First-principles data

| Formula | System | Functional | Remark | Result |
|---|---|---|---|---|
| (001)-oriented ferroelectric BaTiO3 film (P4mm) sandwiched between short-circuited cobalt-terminated CoAl(001) electrodes | film: 17 cation layers, termination: TiO2, electrodes: CoAl (CsCl prototype) strained to the film, model: abrupt single-domain | r²SCAN+rVV10 | this method missed its lab check; carriers spilled into the film in r2SCAN+rVV10, so barriers and fields reflect a pinned band edge, not the interface; includes any change in the interface's bonding | change in electron Schottky barrier height on polarization reversal (P away from minus toward the electrode) 0.60 eV; thick-film-scaled ΔΦB for electrons (P away from electrode − P toward electrode) 0.75 eV; λ_eff 0.096 Å |
| the reaction CCCHCHC(C)CC* → CHCHCC* + CCCC* on Ru(10-15) | - | harmonic transition-state theory on rev-vdW-DF2 | this method missed its lab check on barriers | log10 k_fwd (s⁻¹) at 200 °C 0.8; log10 k_fwd (s⁻¹) at 300 °C 3.1; log10 k_fwd (s⁻¹) at 400 °C 4.7; log10 kb (s⁻¹ per site, unit coverages) at 300 °C 3.4 |